r2SCAN with HSE06 band edges predicts that SrGe/Ge(110) has a Schottky barrier to the conduction band of 0.55 eV and a Schottky barrier to the valence band of 0.10 eV.
r2SCAN with HSE06 band edges predicts that RhPb2 on AlGaAs2(001) (remark: this method failed its lab check) has a Schottky barrier to the conduction band of 1.04 eV and a Schottky barrier to the valence band of 0.70 eV.
r2SCAN+rVV10 with HSE06 band edges gives P6422 TaSi2(10-11) on Cmc21 Si2N2O(110) (remark: this method failed a lab check: a barrier's change between two metals on one substrate) a Schottky barrier to the conduction band of 3.80 eV and a Schottky barrier to the valence band of 2.85 eV.
r2SCAN with HSE06 band edges gives α-FeSi2 on Ge(111) a Schottky barrier to the conduction band of 0.70 eV and a Schottky barrier to the valence band of -0.05 eV.
r2SCAN with hybrid band edges gives an a-Ca<sub>0.7</sub>La<sub>0.3</sub>O<sub>1.15</sub>/GaN stack (remark: a learned potential made the glass; this method failed a lab check: barrier for electrons) a conduction band offset (Ca<sub>0.7</sub>La<sub>0.3</sub>O<sub>1.15</sub> relative to GaN) of 1.072 eV.
r2SCAN with hybrid band edges gives an a-Al<sub>0.9</sub>Pr<sub>0.1</sub>O<sub>1.5</sub>/GaN stack (remark: a learned potential made the glass; this method failed a lab check: barrier for electrons; 4f levels left out) a conduction band offset (Al<sub>0.9</sub>Pr<sub>0.1</sub>O<sub>1.5</sub> relative to GaN) of 2.643 eV.
r2SCAN+rVV10 with HSE06 band edges predicts that CoSi(100) (P2<sub>1</sub>3) on top of AgTaF<sub>6</sub>(001) (P4<sub>2</sub>/mcm) (remark: this method failed a lab check: a barrier's change between two metals on one substrate) has a Schottky barrier to the conduction band of 2.00 eV and a Schottky barrier to the valence band of 3.19 eV.
r2SCAN with HSE06 band edges gives TaCr<sub>2</sub>/4H-SiC(000-1) (remark: this method failed its lab check) a Schottky barrier to the conduction band of 1.56 eV and a Schottky barrier to the valence band of 1.58 eV.
r2SCAN+rVV10 with HSE06 band edges predicts that P63/mmc Ta2AlC(0001) on C2/c ZrMo2O8(001) (remark: this method failed a lab check: a barrier's change between two metals on one substrate) has a Schottky barrier to the conduction band of 0.38 eV and a Schottky barrier to the valence band of 3.95 eV.
r2SCAN+rVV10 with HSE06 band edges gives a film of NiAl(110) on ZrO2-terminated BaZrO<sub>3</sub>(001) (cubic perovskite type) a Schottky barrier to the conduction band of 1.38 eV.
r2SCAN with HSE06 band edges gives Ti2Ga3 on AlGaSb2(110) (remark: this method failed its lab check) a Schottky barrier to the conduction band of 0.48 eV and a Schottky barrier to the valence band of 0.37 eV.
r2SCAN with HSE06 band edges gives Ti5Si3 on AlN(0001) (remark: this method failed its lab check) a Schottky barrier to the conduction band of 1.98 eV and a Schottky barrier to the valence band of 3.63 eV.